Computed values

## CrB-type nickel monoboride (010) surface
r2SCAN meta-GGA results
remark: on (010), S next to Ni, H to B and Ni
r²SCAN co-adsorption energy of adjacent H2S fragments: -0.56 eV

## Mg2HgCdSe4 (I-42m), (001) surface
r2SCAN+rVV10 results
surface energy per unit area: 0.46 J/m²

## Y3S4 (P63/m)
r2SCAN meta-GGA results
ΔHf: -2.28 eV per atom

## WMo (001) surface (Cmmm)
the study of adsorption in HSE06+D4 (starting from r2SCAN's structures) results
remark: on one of two sides that nearly tie
CO adsorption energy (HSE06+D4): -2.38 eV